Q: What does r2SCAN on rescaled PBEsol geometries give for cleavage fracture on a (100) plane decorated with P_Fe substitutional defects in Fe (Im3̄m) (1 P per 4 primitive in-plane unit cells (planar density 3.22 × 10¹⁴ cm⁻²), electrically neutral cell, fracture plane between layers initially 1.39 Å apart) (remark: not checked against measurements)?
A: The W_sep(with P) − W_sep(pure) per P atom for rigid cleavage is -0.72 eV, the σ_max of the rigid traction–separation curve (estimated at the PBEsol peak position) is 29.3 GPa and the relative change in peak traction with respect to the pure crystal, estimated at the PBEsol peak opening is -9.2 %.